DFT results

| Formula | Functional | Minimum adsorbate–surface Zr–Al distance [Å] | Minimum adsorbate–surface C–Al distance [Å] | Longest Zr-C bond length in the adsorbate [Å] | d_max(C-C) within the adsorbate [Å] |
|---|---|---|---|---|---|
| Zr(CH3)Cp adsorbed on Al-terminated D023-ZrAl3(110) | rev-vdW-DF2 | 2.83 | 2.15 | 2.56 | 1.43 |